Calculated properties

When CuCo2Hf [P4/mmm, no. 123] is calculated with r²SCAN, the atomic volume is 12.8 Å^3/atom.
We ran GGA-PBEsol on ZnCdMg2Se4 [R3m, no. 160] and found that its atomic volume is 25.7 Å^3/atom.
When Hf4ZnGaC2 [P-6m2] is calculated with WC, the atomic volume is 16.0 Å^3/atom.
We ran PBEsol+D3(BJ) on Mg3S2Se [Immm] and found that its atomic volume is 17.6 Å^3/atom.
We ran MACE-MPA-0 (machine-learned potential) on SnSr4Te5 [I4/mmm, no. 139] (uniaxial strain ε = -0.75% along [001]) and found that its atomic volume is 36.8 Å^3/atom.
When InB2P3 [P3m1, no. 156] is calculated with r²SCAN, the atomic volume is 16.0 Å^3/atom.
When ScSBr [C2/m, no. 12] is calculated with rVV10, the atomic volume is 28.0 Å^3/atom.
We ran GGA-PBEsol on Ti2HfMo2 [R-3m] and found that its atomic volume is 16.7 Å^3/atom.